First-principles data

Formula & Symmetry & Method & Result & lab value \\
\hline
delta-tantalum(V) oxide & P6/mmm & r2SCAN & density ρ 8.31 g/cm³; energy relative to the most stable decomposition products 282 meV atom⁻¹; cohesion energy 7.11 eV/atom & Ta2O5 (phase not stated): cohesive energy = 7.16 eV per atom (atomization enthalpy at 298 K, from measured heats, thermochemical cycle); Ta2O5 (β, orthorhombic): density = 8.18 g/cm³ \\
Li$_{3}$As (trilithium arsenide) & P6$_{3}$/mmc & AFQMC on cohesion (with the RPA's size correction) & cohesive energy from auxiliary-field quantum Monte Carlo 2.79 eV/atom; relative correlation contribution to the cohesive energy 40 % & - \\
La$_{3}$Cu$_{4}$Sn$_{4}$ & Immm & r2SCAN & V/N 23 Å^3/atom & - \\
Cs$_{3}$BaMg$_{2}$Bi$_{3}$ & Pmmn & r²SCAN+rVV10 & density ρ 5.21 g/cm³; energy relative to the most stable decomposition products 57 meV atom⁻¹; cohesion energy 2.44 eV/atom & - \\
B2 YTl & - & r2SCAN & bulk modulus K 61 GPa & - \\
Mn$_{2}$SnO$_{6}$ & P4$_{2}$/mnm & a test of r²SCAN+U's magnetic order (no splitting calculated) & HSE06-calculated average altermagnetic (AM) splitting of opposite-spin bands 0.000 eV & - \\
Mg$_{3}$Co$_{4}$Ge$_{4}$ & Immm & r2SCAN & V/N 15 Å^3/atom & - \\
Zr$_{5}$GaSb$_{3}$ & P6$_{3}$/mcm & r2SCAN & net spin moment 0.0 μB per atom & - \\